Computed values

We ran MS1 on CGa$_{4}$Cl$_{6}$O (space group R3m) (remark: doubtful: it includes the strain energy of another functional's geometry) and found that its ΔE$_{f}$ is -0.78 eV per atom. When CIN (space group R3m) is calculated with LDA, the bulk modulus is 17 GPa. When C$_{5}$H$_{14}$ClN$_{3}$ (space group P2$_{1}$/c) (under 4 GPa) is calculated with HSE06+D3, the longest Cl bond length in the first coordination shell is 2.242 Å and the volumetric change is -16.61 %. We ran r²SCAN on CaZn2O3 (space group P3m1) and found that its ΔE$_{f}$ is -2.02 eV per atom. We ran r²SCAN on Rb$_{3}$NaAu$_{2}$Sb$_{2}$ (space group Pm) (in the unit cell of K$_{3}$NaAu$_{2}$Sb$_{2}$) (remark: doubtful) and found that its direction-averaged hole mass m$_{h}$ (harmonic mean) is 1.465 m₀. When MnGaSn (space group I4/mmm) (NSP calculation) is calculated with WC (remark: doubtful: it includes the strain energy of another functional's geometry), the E − E$_{FM}$ (FM-initialized reference) is 240.5 meV per Mn atom. We ran AM05 on NiCu$_{3}$Al (space group I4mm) (remark: doubtful: it includes the strain energy of another functional's geometry) and found that its ΔE$_{f}$ is -0.10 eV per atom. We ran LDA on urea phase IV (CH$_{4}$N$_{2}$O) (under 2 GPa) and found that its wavenumber of the lowest-lying optical phonon at the Brillouin zone centre (negative if imaginary) is 124.5 cm^-1. When ordered InP$_{0.5}$As$_{0.5}$ (space group P3m1) is calculated with GFN1-xTB (tight binding) (remark: doubtful: it relaxed to a cell whose proportions differ from the given one's by over 8%), the relative energy vs. the P$\bar{3}$m1 ordering with 12% heteroatomic pairs is 2.912 meV atom⁻¹. We ran PBEsol+SOC on IrCuC$_{4}$ (space group Cmmm) and found that its near-Fermi-level density of states (DOS, window half-width ≈ 0.2 eV) is 0.503 states/eV per atom. We ran PBEsol on a two-dimensional (2D) nanosheet of Ti$_{2}$MoS$_{6}$ (in the unit cell of W$_{2}$MoS$_{6}$) and found that its near-Fermi-level density of states (DOS, window half-width ≈ 0.2 eV) is 0.710 states/eV per atom. When Xe (space group P6$_{3}$/mmc) is calculated with r2SCAN+D3(BJ), the average electron effective mass is 0.40 m₀. When LaIr$_{2}$SnSi (space group I4mm) is calculated with PBEsol, the bulk modulus is 138 GPa. We ran PBEsol+SOC on VFePd$_{4}$ (space group Cmmm) (remark: doubtful) and found that its near-Fermi-level density of states (DOS, window half-width ≈ 0.4 eV) is 0.802 states/eV per atom, its maximum local spin moment is 2.700 μ_B and its maximum magnitude of the site-projected orbital moment is 0.036 μ_B. When NbV$_{5}$C$_{4}$ (space group P4/m) is calculated with HSE06, the volume per atom is 9.6 Å3/atom. When C$_{6}$H$_{4}$BrNO (space group P2$_{1}$) (under 4 GPa) is calculated with r2SCAN+D3(BJ), the direction-averaged hole mass m$_{h}$ (harmonic mean) is 3.172 m₀.